[RPBE//rev-vdW-DF2] atomic Si adsorbed on Si-terminated PtSi(011) (axes b < a < c) precovered with 15.8 Si per nm², lateral cell area: 1.58 nm² (remark: the same calculation in rev-vdW-DF2 missed its lab check on clean surfaces; the search may have missed a lower arrangement of the layer): E_f (vs. SiH₄(g), H₂(g)) = 0.37 eV, coverage-induced change in adsorption energy from the clean surface (positive if weaker) = 0.13 eV
[HISS] interstitial H in a-InGaZnO₄ at a reduced density of 5.24 g/cm³, E_F at the CBM, referenced to ½H₂ (remark: a learned potential made the glass; the activation energy is too high, to judge by measurements): standard deviation across samples of the minimum formation energy plus long-range diffusion barrier, charge +1 = 0.15 eV
[LDA on r2SCAN+rVV10 geometries] slab model of the monoclinic ZrO₂ (101) surface (P21/c, free-standing, 8 cation layers), 3 H₂O adsorbed on each surface per 42 Å² cell (remark: not checked against measurements; sensitive to the arrangement of H): vacuum-level difference ΔE_vac between the two sides (absolute value) = 0.01 eV
[LDA + Kubo-Greenwood on PBEsol geometries] ruthenium (P6₃/mmc), magnesium atoms randomly occupying ruthenium lattice sites, N_defects/N_sites = 3.1/100, static ions, directional average: residual (zero-temperature) resistivity = 19.0 micro-ohm cm, residual resistivity per unit defect concentration = 6.1 μΩ cm per % of sites
[PBEsol on rescaled r2SCAN geometries] Mo3Si (Pm-3n), free-standing 0.43 nm diameter [110] nanowire, 7 atoms per repeat, as Mo5Si2 (remark: not checked against measurements): energy per atom relative to the bulk crystal at 0 K (excess atoms referenced to diamond-structure Si) = 2.583 eV per atom, 0 K surface excess energy per nominal area with a diamond-cubic silicon reservoir for off-stoichiometric atoms = 3.11 J m-2
[HSE06 on r2SCAN geometries] an extra Ru atom in amorphous ZrSiO4, charge 0, mean over cells' lowest sites (remark: not checked against measurements; a learned potential made the glass): solution energy relative to a free ruthenium atom = -2.26 eV
[r2SCAN ΔSCF on r2SCAN+rVV10 geometries] hydroxylated wurtzite ZnO(0001), with 5.6 bridging OH per nm², surface Zn atom (bonded to 3 O, and to N of the adsorbate; 1.3 Å below the adsorbate-free surface's top heavy atom) beside intact adsorbed HNMe2, coverage 0.92 per nm² (remark: the slab has an unscreened polarization field; the slab's own field lowers the top's lines by roughly 0.2 eV against the substrate's; its calibration, in a metal, may not carry over; a bond of the surface opens): BE(Zn 2p3/2) relative to E_vac of the surface prior to adsorption (single-line experimental calibration) = 1024.28 eV
[GGA-PBEsol] GaAs(110), with one OH on each top Ga and one H on each top As, band of the torsion of OH bonded to Ga (mixed with the skeletal bend at Mo bonded to Cl and three O; the 3rd highest in wavenumber of 3 such; one mode per cell) at the reacting site after the step O-H* + MoO2Cl2 → O-MoO2Cl* + HCl, 1.4 nm² cell (remark: not checked against measurements; the product may have lower forms; less sure, as it couples to atoms that were held; rough, from few k-points): infrared intensity per cell, sum of the two in-plane polarizations = 100 km/mol
[harmonic transition-state theory on RPBE//rev-vdW-DF2] CH₃OH_ad → CH₃O_ad + H_ad on the (010) facet of ScSi terminated by both Sc and Si (axis lengths c < a < b): decadic logarithm of the forward rate coefficient in s⁻¹ at 200 °C = 8.3, decadic logarithm of the forward rate coefficient in s⁻¹ at 300 °C = 9.0, decadic logarithm of the forward rate coefficient in s⁻¹ at 400 °C = 9.5, log10 of the site-normalized backward rate constant in s⁻¹ at unit coverages, 300 °C = -2.6, common logarithm of the reaction probability per molecule striking the surface from the gas at 300 °C = -3.1
[optB88-vdW//rev-vdW-DF2] Rh(acac)(cod) adsorbed on Rh(111) precovered with 15.9 Zn per nm², 1.57 nm² cell, acac: acetylacetonate, cod: 1,5-cyclooctadiene (remark: the same calculation in rev-vdW-DF2 missed its lab check on clean surfaces; it binds differently on the clean surface): coverage-induced change in adsorption energy from the clean surface (positive if weaker) = 1.66 eV
[r2SCAN+rVV10] diamond(100)-(2×1), with one H on each dimer atom, after replacing 4.0 H per nm² by F, A = 1.01 nm² per surface cell: no. of broken back bonds (whole cell) = 0
[r²SCAN] V_Si on the Si-terminated (101) surface of ThSi₂-type LaSi₂, most stable of the surface-atom displacements tried in the original surface cell (remark: this method missed its lab check on pure metals' adatoms; this form of the face wouldn't be stable in equilibrium): migration energy along [010] = 0.64 eV
[ωB97M-V//ωB97X-D3(BJ)] gaseous Si(GeH3)(NMe2)3, name: tris(dimethylamino)(germyl)silane (remark: not checked against measurements): IP_vert = 7.82 eV, adiabatic ionization energy (AIE) = 7.42 eV
[r2SCAN with HSE06 band edges] ferroelectric lithium niobate, interstitial molybdenum atom (Moᵢ) (remark: a lower state may be missing; less sure for a partly filled d or f shell; the host's gap is unsure; the guest may have taken a host atom's site): triple donor level (3+/2+) above E_v = 3.86 eV, triple donor level (3+/2+) below E_c = 1.17 eV, transition level (2+/0) above E_v = 3.91 eV, transition level (2+/0) below E_c = 1.12 eV
[RPBE] lattice diffusion of Au in Cu (remark: the same calculation in r2SCAN missed its lab check): migration barrier of the Au_Cu–V_Cu complex = 0.70 eV
[r2SCAN + transition-state theory] oxygen vacancy (V_O) in amorphous indium gallium zinc oxide with In:Ga:Zn = 1:1:2, 162-atom model no. 4 (remark: a learned potential made the glass; not checked against measurements; corrected for the glass's own relaxation): E_a(D) of the defect (q = +2, 100–400 °C) = 1.24 eV, log10 of the diffusion prefactor in cm²/s (charge +2, 100 to 400 °C) = -1.4
[ωB97M-V/SMD//B3LYP-D4 with 12 explicit outer waters] conversion of aqueous [Ba(C₂H₇O₇P₂)(H₂O)₆]⁺ and H₂O into [Ba(C₂H₆O₇P₂)(H₂O)₇] and H⁺, ligand, in any protonation state: 1-hydroxyethane-1,1-diphosphonate (remark: this method missed its lab check; the method's mean absolute error on like measurements is 1.6 log units): pKa (25 °C) = -4.0, standard Gibbs free energy of reaction at 25 °C = -22.9 kJ mol⁻¹
[HSE] tetragonal HfO₂ in P42/nmc with Al at 6.25% and Gd at 6.25% of the cation sites and O vacancies at 3.12% of the O sites for charge neutrality, fully relaxed, single Hf₂₈Al₂Gd₂O₆₂ SQS (remark: not checked against measurements; the tetragonal cell is distorted, and is tetragonal only on average): orientationally averaged ε_∞ = 4.28
[r2SCAN ΔSCF on HSE06 geometries] SiO₂/Si(110), O atom (bonded to 2 Si at 1.61 to 1.65 Å with an angle of 152°; 3.4 Å from the defect's centre; 0.4 Å into the amorphous SiO2 from the interface) at interstitial O (charge 0; 0.7 Å into the Si from the interface) in a stack (remark: atoms' shifts narrowly missed their lab check; one small model of the interface): O 1s core-level shift relative to the same atom in the defect-free structure = -0.06 eV
[r2SCAN on r2SCAN+rVV10 geometries] B- and P-doped silica glass with B:P:Si = 3:2:14 (simulated as Si₂₈B₆P₄O₇₅), reaction B-O + CH3OH → B-OCH3 + H-O of one molecule with one B-O bond, at the bond with the lowest-energy activated complex found (remark: barely checked against measurements; the glass is a bond-switching model; probably about 0.2 eV too low, to judge by coupled cluster on molecules): barrier height from the molecule's lowest-energy configuration adjacent to the bond = 0.98 eV
[r²SCAN] In-Ga-O in the amorphous phase (In:Ga at. ratio 2:1), O atom (bonded to 2 In and 1 Ga; 3.09 Å from the defect) at interstitial H (charge +1; as a hydroxyl; nearest metals Ga at 2.4 Å, In at 2.6 Å, Ga at 2.9 Å, In at 2.9 Å and In at 3.1 Å) (remark: not checked against measurements; a learned potential made the glass; without the cell's charged background, about 0.2 eV higher per unit of positive charge; with the core hole its sign may differ): initial-state O 1s core-level shift (CLS) from the mean O binding energy in the defect-free film = -0.01 eV, O 1s binding energy shift in the initial-state approximation, relative to the same atom without the defect = 0.20 eV
[r²SCAN] alpha-alumina, copper-carbon pair (Cuᵢ–C_O), global-minimum configuration found for each charge state (remark: the supercell may bias an open shell's anisotropy; not checked against measurements): algebraically smallest eigenvalue of P_ij, the elastic dipole tensor, in the 0 charge state (positive if the crystal expands) = 19.1 eV, median of the three elastic dipole tensor eigenvalues for the defect with charge 0 (positive when the crystal tends to expand) = 23.1 eV, largest principal value of the elastic dipole tensor in charge state 0 (positive for lattice expansion) = 33.3 eV
[GGA-PBEsol] dimerized Si(100) slab (2×1 reconstruction, one terminal H per dimer atom), band of the skeletal bend at C bonded to three C and Hf (mixed with the skeletal bend at CH bonded to two C and Hf; the higher in wavenumber of 2 such; 2 modes per cell) at the reacting site after the step Si-H* + Hf(MeCp)2Me(OMe) → Si-Hf(MeCp)2(OMe)* + CH4, A_cell = 1.2 nm² (remark: not checked against measurements; the product may have lower forms; rough, from few k-points): infrared intensity per cell, sum of the two in-plane polarizations = 4.7 km/mol
[r2SCAN ΔSCF on r2SCAN+rVV10 geometries] (101)-oriented α-cristobalite SiO₂ with surface concentrations of 2.4 × 10¹⁴ OSi(CH3)3/cm² and 2.4 × 10¹⁴ OH/cm², C atom (in CH2O; bonded to 2 H and O, and to C of the surface) of reacted HCHO (turned into C2H5O (with CH3 from the slab, on Si)), at a coverage of 0.61/nm² (remark: not checked against measurements; one of several forms of this termination; other products may be lower): C 1s core-electron binding energy shift (ΔCEBE) relative to C attached to 2 H and O in an isolated HCHO molecule = -3.18 eV, initial-state C 1s core-level binding-energy shift (reference: C bonded to 2 H and O in gaseous HCHO) = -1.28 eV, final-state part of the C 1s binding-energy shift vs. C bonded to 2 H and O in gas-phase HCHO = -1.90 eV
[transition-state theory with Eckart tunneling on ωB97M-V//ωB97X-D3(BJ)] gas-phase ligand exchange Ti(N(CH3)2)2Cl2 + Si2H6 → TiH(N(CH3)2)2Cl + SiH3SiH2Cl (remark: not checked against measurements): log10 k at 100 °C (high-pressure limit, k in cm³ molecule⁻¹ s⁻¹) = -32.1, log10 k at 200 °C (high-pressure limit, k in cm³ molecule⁻¹ s⁻¹) = -28.6, log10 k at 300 °C (high-pressure limit, k in cm³ molecule⁻¹ s⁻¹) = -26.2, log10 k at 400 °C (high-pressure limit, k in cm³ molecule⁻¹ s⁻¹) = -24.6
[HSE06 ΔSCF on r2SCAN+rVV10 geometries] germanium (100) surface in the 2×1 reconstruction with one hydrogen atom bonded to each dimer atom, O atom (in Cl2MoO2; bonded to Mo) of reacted MoO2Cl2 (inserted into a surface Ge-Ge bond), at a coverage of 0.78/nm² (remark: its lab check passed, but had no case like this; other products may be lower; less sure, as electrons probably drifted into a level that the hole pulls down): BE(O 1s) relative to E_vac of the surface prior to adsorption (single-line experimental calibration) = 535.53 eV
[PBEsol on r2SCAN geometries] P on Ta's site in amorphous Ru37Ta37N26, mean over sites (remark: not checked against measurements; a learned potential made the glass; only 2 sites gave a value): E_sub (vs. bulk P and bulk Ta) = 1.62 eV
[ωB97M-V//ωB97X-D3(BJ)] gaseous TiCl3(O2CH), name: trichloro(formato)titanium (remark: not checked against measurements; unsure, as CCSD(T) disagrees): adiabatic electron affinity (AEA) = 3.07 eV, vertical detachment energy of the anion = 3.54 eV
[r2SCAN-D4/SMD//B3LYP-D4] neutral Si–O bond hydrolysis in Si(OH)F₂–OSiH₃ (SiO₂ cluster model) in water, 6 additional explicit water molecules, pure water, associative pathway, not the lowest one found (remark: this method missed its lab check): free energy of activation ΔG_act (25 °C, max. rise from reactants or any prior minimum) = 30.0 kJ mol⁻¹
[r2SCAN with a full core hole] amorphous Ga-Zn oxide (Ga:Zn = 5:1), O atom (neighbours Ga at 1.82 Å (which has 4 O), Zn at 1.91 Å (4 O), Ga at 1.92 Å (5 O)), defect-free, quenched sample 4, 1 eV broadening, energy scale calibrated to ZnO's measured peak (remark: such values missed their lab check; a learned potential made the glass): O K-edge XANES onset energy at σ = 0.25 Mb = 532.68 eV, absorption-weighted mean photon energy ⟨E⟩ at the O K edge from 528 to 548 eV = 539.16 eV, O K-edge XANES peak energy (peak 1 of 5) = 535.1 eV, energy of the 2nd of 5 peaks in the O K-edge XANES = 537.1 eV, O K-edge absorption peak energy (3rd of 5 peaks) = 539.6 eV, position of the 4th of 5 absorption peaks at the O K edge = 541.6 eV
[GGA-PBEsol] cuprous oxide (Pn3̄m), interstitial calcium atom (Caᵢ), in the lowest-energy configuration along its migration path (remark: a rival form or path lies close; not checked against measurements): relaxation volume ΔV_rel of the +2 charge state, Fermi energy at the valence band edge = 7.0 Å^3, V_rel (q = +2, E_F = CBM) = 12.8 Å^3
[r2SCAN-D4/SMD//B3LYP-D4 with no outer waters] aqueous conversion of [MoO2(C2HO4)2(C2O4)]²⁻ (distorted octahedral, singlet, ligand bound by 4 carboxyl O, protonated at carboxyl O ×2) to [MoO(C2O4)3]²⁻ (pentagonal bipyramidal, singlet, ligand bound by 6 carboxyl O), balanced by liquid water; ligand, in any protonation state: oxalate (remark: not checked against measurements): standard Gibbs free energy change at 25 °C = -1.3 kJ mol⁻¹